Computed values

1. bare CoSi2(111), ending in a Si-Co-Si trilayer, surface Si atom (bonded to 3 Co and 2 Si, and to C and W of the adsorbate; 0.1 Å below the adsorbate-free surface's top heavy atom) beside intact adsorbed W(CO)6, coverage 0.91 per nm²: RPBE ΔSCF on r²SCAN+rVV10 geometries (remark: its lab check passed, but had no case like this; partly dissociated, with a bond stretched by over 18%; at best metastable, as a reacted form is lower) silicon 2p3/2 electron binding energy below the Fermi level after calibration against a single experimental peak 99.43 eV, Si 2p3/2 binding energy shift relative to the substrate peak -0.07 eV
2. cleavage of the Si(SiCl3)–Cl bond in gas-phase Si(SiCl3)Cl: PBE0-D3(BJ)//ωB97X-D3(BJ) (remark: not checked against measurements) bond strength (BDE, 0 K) 4.10 eV
3. Al (Fm-3m), Ge on Al's site at the intrinsic stacking fault on (111): RPBE on rescaled r²SCAN geometries (VASP) (remark: not checked against measurements) E_seg at the site nearest the fault plane, negative for binding -0.063 eV
4. gaseous Zn(NCO)2: PBE0-D3(BJ) Zn-N bond length (central atom to ligand) 1.768 angstrom, IAO atomic charge at the Zn center 1.46 e, q(Zn) of the central atom from Bader analysis 1.26 e
5. (22-41) twin boundary of WC (WC structure): PBEsol (remark: not checked against measurements) work of separation of the interface 4.81 J/m^2
6. dissociation of [SiO(OH)3]⁻ into [SiO2(OH)2]²⁻ and H⁺ in water: ωB97M-V/SMD//B3LYP-D4 with no outer waters and a literature proton hydration energy (remark: this method missed its lab check; the method's mean absolute error on like measurements is 4.1 log units) pKa (25 °C) 22.1, standard reaction free energy ΔG° at 25 °C 125.9 kJ mol⁻¹
7. isolated slab of 6 cation layers cut parallel to the (001) plane of β-Ga2O3 (space group C2/m), indexed with a = 12.2 Å, b = 3.0 Å, c = 5.8 Å, (2×1) slab, each surface with 4 adsorbed HF per 37 Å²: r²SCAN+rVV10 (remark: not checked against measurements) interlayer relaxation between cation layers 1 and 2 relative to the bulk (numbered from the surface, averaged over both faces) -0.1 %, interlayer relaxation between cation layers 2 and 3 relative to the bulk (numbered from the surface, averaged over both faces) 0.0 %, interlayer relaxation between cation layers 3 and 4 relative to the bulk (numbered from the surface, averaged over both faces) -0.1 %
8. dissociative (e,2e) reaction of gas-phase OBr2 leading to neutral BrO and the Br⁺ ion: CCSD(T)//ωB97X-D3(BJ) (remark: not checked against measurements) thermodynamic energy threshold E_thr at 0 K 12.98 eV
9. first transition state in the aqueous cleavage of the Si-C bond of Si(OH)3-CH2CH2SiH3 (a cluster model of SiC or SiCO) by acid hydrolysis with H3O⁺, 3 further explicit waters, etchant at 1 mol/L, dissociative path; at this point: Si-C breaks and 2 H transfers: ωB97M-V/SMD//B3LYP-D4 Wiberg bond order (WBO) of the silicon–carbon bond to the leaving group 0.44, central Si atomic charge (IAO) 1.92 e, charge of the departing C atom in the intrinsic atomic orbital basis -0.72 e
10. monoclinic BiPd (P21/c, monoclinic), DFT-r2SCAN optimised structure, a0 < c0 < b0: LAK + Boltzmann transport with a constant mean free path (remark: the same calculation in r2SCAN missed its lab check) apparent carrier density 1/(e·abs(⟨RH⟩)) at 295 K 15.7 ×10²² cm⁻³, Hall mobility at 295 K divided by the mean free path in nm 0.273 cm² V⁻¹ s⁻¹
11. hexagonal CSi (P63mc, hexagonal), (3,3) stacking fault on (0001), polytype 4H (Ramsdell), Zhdanov stacking sequence running towards the Si face: r²SCAN (remark: not checked against measurements) fault energy per unit area -3.6 mJ/m²
12. Ru(0001)-(2×2) with 0.25 ML of O in hcp sites, C atom (bonded to 3 H and Hf) of intact adsorbed HfCp2Me2, coverage 0.99 × 10¹⁴ cm⁻²: RPBE ΔSCF on r²SCAN+rVV10 geometries (remark: not checked against measurements; at best metastable, as a reacted form is lower; the hole is probably overscreened in this small cell) core-level C 1s binding-energy shift (relative to C bonded to 3 H and Hf in gaseous HfCp2Me2, after adding the adsorbate-free surface's work function) 0.38 eV
13. Ni (Fm-3m), Mg on Ni's site: PBEsol (remark: the same calculation in RPBE missed its lab check) V_rel 4.3 Å3, biaxial strain coefficient of the formation energy, (111) plane, tensile strain positive -86 meV/%, strain coefficient of the formation energy for uniaxial stress along [100], tension positive -17 meV/%
14. hydroxylated monoclinic HfO2(-111) with 2.3 terminal and 2.3 bridging OH/nm², reaction O-H* + SiMe3(NEt2) → O-SiMe3* + HNEt2 (first ligand exchange), A = 1.31 nm² per surface cell: RPBE//r²SCAN+rVV10 (remark: r2SCAN+rVV10 missed its lab check on barriers; a lower path may exist) barrier height referenced to the adsorbed state 1.30 eV, ΔE‡ measured from the infinitely separated reactants 1.82 eV, barrier for the back reaction of the adsorbed products 1.04 eV, maximum uphill energy along the full pathway through desorption, from any state to any later one 1.82 eV
15. α-cristobalite SiO2(101) at a hydroxyl coverage of 4.9 nm⁻² (one OH per silanol Si), reaction O-AlCl2* + OH → O-AlCl(OH)* + Cl (ligand's substitution by a radical; following O-H* + AlCl3 → O-AlCl2* + HCl; the grafted Al is bonded to one O and one OH of the surface), in-plane supercell area of 1.63 nm²: r²SCAN+rVV10 highest occupied level of the slab relative to the vacuum level after the reaction and removal of any gaseous product -8.04 eV, lowest unoccupied energy level of the product slab with respect to vacuum, without any gaseous by-product -1.66 eV, Δμz per cell (z outward, surface after the step minus surface before, any gaseous product removed) 0.31 e Å
16. gaseous ReOF3⁻, doublet, anion of: trifluorooxorhenium: ωB97X-D3(BJ) zero-point energy EZP 0.237 eV, lowest harmonic frequency 57 1/cm, highest ν_harm 1065 1/cm
17. amorphous Al2O3 on amorphous InGa3Zn2O8, O vacancy (charge 0; 5.2 Å into the amorphous Al2O3 from the interface; nearest its centre are Al at 1.6 Å, Al at 2.0 Å and Al at 2.1 Å) in a stack: PBEsol on HSE06 geometries (remark: atoms' shifts narrowly missed their lab check; one small model of the interface) defect-induced initial-state O 1s core-level shift for one atom 3.1 Å from the defect center -0.08 eV, defect-induced initial-state O 1s core-level shift for one atom 3.2 Å from the defect center -0.07 eV, defect-induced initial-state Al 2p core-level shift for one atom 3.4 Å from the defect center 0.08 eV, defect-induced initial-state Al 2p core-level shift for one atom 3.7 Å from the defect center -0.05 eV, defect-induced initial-state O 1s core-level shift for one atom 3.8 Å from the defect center 0.03 eV
18. cubic W (Im-3m, cubic), iodine diffusing interstitially: PBEsol on rescaled r²SCAN geometries (remark: not checked against measurements; the small cell strains the interstitial, raising its energy; the small cell strains the saddle, raising its energy) activation barrier for 3D migration neglecting zero-point vibrational energy 0.41 eV, migration energy Em for three-dimensional diffusion including r2SCAN ZPE 0.40 eV
19. the gas-phase ion-pair formation e⁻ + TiCl(OMe)2 → Ti(OMe)2⁺ + Cl⁻ + e⁻: CCSD(T)//ωB97X-D3(BJ) (remark: not checked against measurements) thermodynamic energy threshold E_thr at 0 K 7.85 eV
20. Gd-doped tetragonal (P42/nmc) HfO2 with Gd on 12.5% of cation sites and compensating vacancies on 3.12% of O sites, εxx = εyy = -2% referred to the polar phase's (001) plane, this phase's own lowest-energy orientation, one SQS realization, Hf28Gd4O62: PBEsol (remark: not checked against measurements; the tetragonal cell is distorted, and is tetragonal only on average) mean high-frequency relative permittivity 5.06
21. NF3/Si(100) adsorption system, bare p(2×2) substrate with buckled dimers, 0.85 intact molecules per nm²: r²SCAN+rVV10 (remark: at best metastable, as a reacted form is lower in r2SCAN+rVV10) d_min(N_ads-Si_surf) 2.25 angstrom, largest Δr(F–N) upon adsorption -0.016 angstrom
22. (33-1)/(1 1 13) asymmetric tilt interface between two fcc Ir grains in the Σ3 misorientation about [1-10]: r²SCAN (remark: this method missed its lab check) GB energy 1.327 J/m^2, V_exc per unit area 0.20 angstrom
23. gas-phase reaction CrO2(NEt2)2 → CrO2(NEt2) + NEt2: PBE0-D3(BJ) Cr-N bond length to the leaving ligand in the reactant 1.798 angstrom, cumulative Wiberg-Mayer bond order of the leaving ligand to the remaining fragment 0.93, relaxed bond force constant k_relaxed for the bond that dissociates 379 N/m, total Bader charge of the departing ligand in the reactant complex -0.27 e, electronic dissociation energy to unrelaxed fragments 277 kJ mol⁻¹
24. clean (100) face of TiN versus amorphous Si3N4 carrying 4.3 NH2 and 4.3 NH groups per square nanometer, initial uptake of bis(ethylcyclopentadienyl)ruthenium after the inhibitor hexamethyldisilazane (100 Pa; a layer with a one-molecule gap in each cell wherever it stays), P_prec = 10 Pa: transition-state theory on optB88-vdW//r²SCAN+rVV10 (no better than guessing on published processes) (remark: r2SCAN+rVV10 missed its lab check on sticking probabilities; first steps on ideal surfaces, not a film's selectivity; one patch of a glass that a learned potential made; the slab has a lower form; this approach missed its lab check on selectivity; uptake on Si3N4 is rough; uptake on TiN(100) is rough) base-10 logarithm of the TiN(100)-to-Si3N4 uptake rate ratio at 150 °C 20.2, base-10 logarithm of the TiN(100)-to-Si3N4 uptake rate ratio at 250 °C 16.8, base-10 logarithm of the TiN(100)-to-Si3N4 uptake rate ratio at 350 °C 14.2
25. MeOH adsorbed on bare rutile SnO2(110), 0.78 intact molecules per nm²: RPBE-D3//r²SCAN+rVV10 (remark: depends on the slab's thickness) E_slab+ads − E_slab − E_ads,free -1.44 eV
26. the gas-phase dissociation SiF3(OPh)⁻ → SiF2(OPh)⁻ + F: ωB97M-V//ωB97X-D3(BJ) (remark: not checked against measurements; the ion is at best metastable) dissociation energy at 0 K 4.11 eV
27. N on O's site in amorphous In-Zn oxide (In:Zn = 1:5), at an O site originally bonded to Zn at 1.94 Å, In at 2.09 Å, In at 2.25 Å: HSE06 (relaxed in HSE06) (remark: a learned potential made the glass; not checked against measurements, and a related check on crystals missed; one site in one model; may include the glass's own relaxation) (1+/0) level's depth below the conduction band minimum -0.10 eV, (0/1-) level's depth below the conduction band minimum 0.73 eV, (1+/1-) level relative to the valence band maximum 1.83 eV, (1+/0) level relative to the valence band maximum 2.24 eV, (0/1-) level relative to the valence band maximum 1.41 eV
28. Si2H6* → 2 SiH3* step on Mo(110) bearing an adlayer of 2.9 (CH3)3CN/nm², in-plane cell area 1.75 nm²: rev-vdW-DF2 (remark: this method missed its lab check on clean surfaces' barriers; it may split as it lands; the path may rise further; only an estimate, as no saddle converged) Ea from the adsorbed reactant 0.28 eV
29. an O vacancy with added H near the interface of amorphous Al2O3 on amorphous SiO2, 1.2 Å into the amorphous Al2O3 from interface 1: r²SCAN (remark: one site in one model; a nearby site is lower; a lower state of another sort isn't counted; includes a wider rearrangement of the stack; a lower structure may be missing; not checked against measurements) hydrogen binding energy with respect to interstitial H 2.1 Å into amorphous Al2O3 (positive = bound), Fermi level in the middle of the amorphous Al2O3 band gap 1.36 eV
30. Si-C hydrolysis step in acidic wet etching of low-k OSG (modeled by the Si(OSiH3)3-CH3 cluster) with aqueous H3O⁺, reactants plus 3 explicit H2O, etchant conc. 1 M, direct non-adduct route: ωB97M-V/SMD//B3LYP-D4 (remark: this method missed its lab check; probably too high, as the hydronium must stay beside the bond) gas-phase electronic contribution to the activation free energy at 25 °C 93.0 kJ mol⁻¹, solvation part of ΔG_act (continuum model, T = 25 °C) 48.8 kJ mol⁻¹, vibrational zero-point term in the activation Gibbs energy at T = 25 °C 0.0 kJ mol⁻¹, ΔH_therm contribution to ΔG‡(25 °C) -1.2 kJ mol⁻¹, entropic barrier −TΔS‡ at 25 °C 60.2 kJ mol⁻¹
31. Ag (Fm-3m), H trapped at a vacancy, H next to 5 Ag: r²SCAN lowest of the three local vibrational mode energies of H (host atoms fixed) 58 meV, energy quantum of the second-highest of the three localised hydrogen vibrations with the host held fixed 67 meV, energy of the highest of the three local vibrational modes of H in a frozen host lattice 67 meV
32. CH2CHC on the Ru/Si-terminated CsCl-type RuSi(110) surface: RPBE//rev-vdW-DF2 (remark: the same calculation in rev-vdW-DF2 missed its lab check) formation energy w.r.t. CH4(g) + H2(g) 4.44 eV